amorphous In-Ga mixed oxide with a molar In-to-Ga ratio of 3:1, In atom (bonded to 4 O and 1 H; to 5 O without the defect; 1.97 Å from the defect) at an O vacancy holding one H (charge +1; as H on metal; the missing O was bonded to 3 In and 1 Ga; nearest metals In at 2.1 Å, In at 2.1 Å, Ga at 2.4 Å, In at 2.6 Å and In at 3.6 Å); r2SCAN (remark: not checked against measurements; a learned potential made the glass; without the cell's charged background, about 0.2 eV higher per unit of positive charge; with the core hole its sign may differ); initial-state In 1s binding energy relative to the average for indium in the defect-free film: 0.10 eV; initial-state ΔBE(In 1s) vs. the same atom without the defect: 0.37 eV
gaseous PH2(OtBu), name: (tert-butoxy)phosphine; binary-encounter-Bethe (BEB) theory on G0W0 levels//ωB97X-D3(BJ) (remark: this method missed its lab check); peak electron-impact total ionization cross section (TICS): 17.4 Å²
surface reaction SiH3CH3_ad → SiH2CH3_ad + H_ad on Si-terminated WSi2(112) (tetragonal phase) in the presence of 6.4 coadsorbed Br per nm², 1.24 nm² cell; RPBE//rev-vdW-DF2 (remark: the surface itself rearranges; the layer has a lower arrangement that the search missed; the reactant is unbound in this method, so this means little); transition-state energy relative to the adsorbed reactant: 1.66 eV
SiH2Cl on Co/Si-terminated CoSi(100) with 13.7 preadsorbed Si atoms per nm², 1.17 nm² cell; rev-vdW-DF2 (remark: this method missed its lab check on clean surfaces); E_form (ref. SiH4(g), HCl(g), H2(g)): -1.59 eV; E_ads − E_ads(clean surface), positive if weaker: 0.69 eV
amorphous mixed oxide of indium, gallium and zinc in the atomic proportions 2:3:1, O atom (bonded to 2 In and 1 Ga; 2.83 Å from the defect) at an O vacancy with one H 3.9 Å away (charge -1; as H on metal; the missing O was bonded to 1 In, 2 Ga and 1 Zn; the metals nearest to the vacant site are Zn at 1.5 Å, Ga at 1.8 Å, Ga at 2.1 Å, Zn at 2.6 Å and In at 3.6 Å); r2SCAN (remark: such values missed their lab check; a learned potential made the glass; metals trap two of the electrons, and in HSE06 such forms are almost never as stable as charge +1); NQCC C_Q for ¹⁷O: 5.65 MHz; quadrupolar asymmetry parameter ηQ: 0.35
amorphous In-Ga mixed oxide with a molar In-to-Ga ratio of 2:1, O atom (bonded to 4 In at 2.07 to 2.28 Å), defect-free, quenched sample 8; LAK on r2SCAN geometries (remark: such values missed their lab check; a learned potential made the glass); NQCC C_Q for ¹⁷O: 1.42 MHz
amorphous In-Ga mixed oxide with a molar In-to-Ga ratio of 1:2, H atom (neighbours In at 1.81 Å (which has 4 O), In at 1.86 Å (5 O); nearest O at 2.28 and 2.51 Å) at interstitial H (charge -1; as H on metal; nearest metals In at 1.8 Å, In at 1.9 Å, Ga at 2.6 Å, Ga at 3.0 Å and Ga at 3.1 Å); r2SCAN (remark: such values missed their lab check, which had only other elements; a learned potential made the glass; usually not the lowest form at this charge; includes a lasting rearrangement of the glass); quadrupolar coupling C_Q(²H): 0.069 MHz; quadrupolar asymmetry parameter ηQ: 0.21
Ga1 In1 O4 Zn1 (space group R3m), Co incorporated on the Zn sublattice (Co_Zn), ordered model, charge +1, 4 unpaired electrons; r2SCAN; on-site force constant of Co along the softest direction: 12.9 eV/Å²; on-site IFC of Co (intermediate axis): 12.9 eV/Å²; maximum principal value of the onsite force-constant tensor Φii of the cobalt atom: 21.1 eV/Å²